lanthanum-doped wurtzite AlN (8.33% of cation sites), (0001) film at 0% biaxial strain, one quasi-random Al44La4N48 cell, lowest unconstrained path found for polarization reversal in 48 formula units by r2SCAN+rVV10 → VTS per cation 22.81 Å³, c/a at the transition state 1.639, calculated Eg (at the transition state) 3.4 eV
coplanar S vacancy pair on neighbouring sites in free-standing 1T-HfS2 monolayer by HSE06 (remark: depends on the cell's size; not checked against measurements) → binding energy of the complex (neutral defects, energy cost of separating the pair) -0.21 eV
F dopant at the O site of amorphous In-Zn-O with cation ratio In:Zn = 1:5, at an O site originally bonded to Zn at 1.96 Å, Zn at 1.99 Å, Zn at 2.01 Å, Zn at 2.09 Å, Fermi level at the conduction band minimum, against ½F2 and ½O2 by HSE06 (remark: a learned potential made the glass; not checked against measurements; one site in one model; includes a lasting rearrangement of the glass) → defect formation energy E^f[X^q] for q = -1 0.92 eV
amorphous indium zinc oxide with an atomic In:Zn ratio of 1:3, 11 non-hydroxyl O atoms (those within 4 Å of the defect) at interstitial H (charge -1; as a hydroxyl; nearest metals Zn at 2.2 Å, Zn at 2.3 Å, In at 2.5 Å, In at 2.6 Å and In at 2.6 Å) by r2SCAN (remark: not checked against measurements; a learned potential made the glass; it may ionize in a larger cell; metals trap two of the electrons, and in HSE06 such forms are almost never as stable as charge +1; includes a lasting rearrangement of the glass; without the cell's charged background, about 0.2 eV higher per unit of positive charge) → mean initial-state chemical shift in O 1s binding energy with respect to the same sites in the defect-free host -0.22 eV
gaseous GaOBr, name: bromooxogallium by ωB97M-V//ωB97X-D3(BJ) (remark: not checked against measurements) → vertical ionization energy 10.05 eV, adiabatic IE 9.80 eV, electron affinity at the fixed neutral geometry 0.83 eV, electron affinity E(optimized neutral) − E(optimized anion) 1.88 eV, vertical electron detachment energy of the anion 3.04 eV
gaseous CF3Cl⁻, doublet, much stretched, anion of: chlorotrifluoromethane by ωB97X-D3(BJ) → Hirshfeld charge of the carbon atom 0.08 e, Hirshfeld (stockholder) charge of each F atom -0.14 e, Hirshfeld charge of the chlorine atom -0.67 e, Hirshfeld spin population on the C atom 0.53, spin population (Hirshfeld) of each fluorine atom 0.06, Hirshfeld spin population on the Cl atom 0.27
non-crystalline InGaZnO4, O atom (bonded to 1 In and 3 Zn; 3.15 Å from the defect) at an O vacancy (charge +2; the missing O was bonded to 3 In; nearest metals In at 2.1 Å, In at 2.2 Å, In at 2.2 Å, Zn at 3.0 Å and In at 3.2 Å) by r2SCAN (remark: not checked against measurements; a learned potential made the glass; without the cell's charged background, about 0.2 eV higher per unit of positive charge; with the core hole its sign may differ) → initial-state chemical shift of the O 1s binding energy from its mean in the defect-free film 0.25 eV, defect-induced initial-state shift in the O 1s binding energy of the same atom 0.05 eV
aqueous complexation reaction [Mn(H2O)6]2+ + C6H5N3 = [Mn(C6H5N3)(H2O)5]2+ + H2O, ligand, in any protonation state: benzotriazole by PBE0-D3(BJ)/SMD//B3LYP-D4 with no outer waters (remark: the same calculation in ωB97M-V/SMD missed its lab check; the method's mean absolute error on like measurements is 8.8 log units) → log₁₀ K_bind (25 °C) -0.2
cubic AlSb (space group F-43m), shear displacement of 1/6[11-2] across the (111) slip plane, in the glide set, under 3% compressive strain along the plane's normal, counting the work against that constant stress by HSE06 on r2SCAN geometries (remark: not checked against measurements) → unstable stacking fault energy γ_usf with relaxation only normal to the slip plane 1245 mJ/m², γ-surface energy at the full slip vector, atoms relaxed only perpendicular to the slip plane 39.2 mJ/m²
an isolated pair of neutral Y and Zr atoms, lowest electronic state found, classical scattering by the repulsive part of the potential, Zr striking Y at rest, by laboratory energy by scalar-relativistic r2SCAN (remark: not checked against measurements) → cross-section for nuclear stopping at an energy of 203 eV 495 eV Å², cross-section for nuclear stopping at an energy of 608 eV 942 eV Å², cross-section for nuclear stopping at an energy of 2026 eV 1680 eV Å², cross-section for nuclear stopping at an energy of 6078 eV 2610 eV Å²
WOBr(a) → WO(a) + Br(a) on the W(110) facet by optB88-vdW//rev-vdW-DF2 (remark: the same calculation in rev-vdW-DF2 missed its lab check) → Ea from the adsorbed reactant 0.56 eV
reaction Ir(acac)(CO)2* + H* → Ir(CO)2* + Hacac* on Si-terminated IrSi(011) (axes b < a < c), Hacac: acetylacetone (enol), acac: acetylacetonate by harmonic transition-state theory on rev-vdW-DF2 (remark: this method missed its lab check on barriers; only an estimate, as no saddle converged) → log10 k_fwd (s⁻¹ per site, unit coverages) at 200 °C 0.8, log10 k_fwd (s⁻¹ per site, unit coverages) at 300 °C 3.1, log10 k_fwd (s⁻¹ per site, unit coverages) at 400 °C 4.7, log10 of the reverse rate constant in s⁻¹ at 300 °C, per site at unit coverages -3.4
gas-phase reaction AlHBr2 → AlHBr + Br by rev-vdW-DF2//PBE0-D3(BJ) (remark: not checked against measurements) → reaction enthalpy at 298 K 401.7 kJ/mol
a-Al2O3 slab with 7.2 surface OH per nm², reaction Mo(CO)6 → Mo(CO)5* + CO at a full inhibitor layer of iodoethane (bound by EtI + H* → C2H5* + HI; 4.5 per nm²), 1.11 nm² cell, gas at 10 Pa by transition-state theory on HSE06-D3(BJ)//r2SCAN+rVV10 (remark: not checked against measurements; no saddle was found; one patch of a glass that a learned potential made; the products lie above the transition state; the slab has a lower form; with estimated vibrations) → decadic logarithm of the reaction probability per incident molecule at 250 °C -19.3
GaAs (F-43m) with Bi on 1.56% of the As sites (3.4×10²⁰ cm⁻³), periodic array of neutral dopants, at the undoped r2SCAN lattice, no spin-orbit coupling by TASK on r2SCAN geometries (remark: not checked against measurements) → electron–dopant scattering potential (rms matrix element × cell volume) for states 0.96 Å⁻¹ apart and 0.43 eV from the band edge 45 eV Å³
gas-phase ligand-exchange pathway from Ir(acac)(CO)2 + BCl3 to IrCl(CO)2 + BCl2OC(CH3)(CHC(CH3)(O)), acac: acetylacetonate by ωB97X-D3(BJ) → distance between the newly bonded Ir and Cl atoms in the first product 2.23 angstrom, first-product Mayer bond order for the newly created Ir–Cl bond 0.98, charge on Ir in the first product from Hirshfeld population analysis 0.11 e, B-O distance (new bond, second product) 1.50 angstrom, Mayer bond order (MBO) of the newly formed B–O bond in the second product 1.82, Hirshfeld charge of the boron atom in the second product 0.14 e
aqueous cleavage of the Ge-H bond of GeH(GeH3)2-H (a cluster model of germanium) by water (helped by H3PO4), 3 further explicit waters, etchant at 1 mol/L, direct path with no adduct by LC-ωPBE-D3(BJ)/SMD//B3LYP-D4 (remark: this method missed its lab check; a structure keeps a stray imaginary mode) → free energy of the pre-reaction complex with respect to the isolated reactants at 25 °C 21.0 kJ/mol
amorphous indium zinc oxide with an atomic In:Zn ratio of 5:1, O atom (neighbours Zn at 1.95 Å (which has 4 O), In at 2.06 Å (5 O), In at 2.13 Å (6 O)), defect-free, quenched sample 2 by LAK ΔSCF on r2SCAN geometries (remark: not checked against measurements; a learned potential made the glass) → O 1s BE shift vs. mean O BE of the defect-free film -0.66 eV
SiH3Cl* dissociation to SiH2Cl* + H* over Cl-precovered (10.3 nm⁻²), Si-terminated C54-TiSi2(111), 1.36 nm² cell by r2SCAN+rVV10//rev-vdW-DF2 (remark: the same calculation in rev-vdW-DF2 missed its lab check on clean surfaces' barriers; the layer has a lower arrangement that the search missed; the surface itself rearranges; counts from the reactant's rearranged layer; the top may be too high, as its layer is in a higher form than the reactant's; may include a further rebuilding of the surface) → ETS − E(gas-phase reactant) 1.10 eV
gas-phase dissociation AgCl(C2H4)⁻ → Ag(C2H4)⁻ (as loosely held pieces) + Cl by ωB97M-V//ωB97X-D3(BJ) (remark: not checked against measurements) → dissociation energy at 0 K 3.83 eV
gas-phase reaction HfCl4 + SiF(OSiH3)3 → HfCl3F + SiCl(OSiH3)3, second reactant: a molecular model of a fluoride; surface modeled: silica by r2SCAN-D4//ωB97X-D3(BJ) (remark: not checked against measurements) → enthalpy of reaction at 298 K 27.8 kJ/mol
formation of [FeCl3(H2O)2]⁻ from [FeCl2(H2O)4] and Cl⁻ in aqueous solution with release of 2 H2O by PBE0-D3(BJ)/SMD//B3LYP-D4 with no outer waters (remark: the same calculation in ωB97M-V/SMD missed its lab check; the method's mean absolute error on like measurements is 8.8 log units) → log₁₀ K_bind (25 °C) 8.4
N adatom defect in free-standing monolayer MoTe2 (2H phase) by HSE06 (remark: the same atoms are lower as another defect; not checked against measurements) → ΔHf(q = 0) vs N2 gas 4.27 eV
gas-phase dissociative electron attachment e⁻ + SiCl3(dmae) → SiCl2(dmae)⁻ (as loosely held pieces) + Cl, dmae: 2-dimethylaminoethoxo by PBE0-D3(BJ)//ωB97X-D3(BJ) (remark: not checked against measurements) → 0 K thermochemical threshold energy 2.36 eV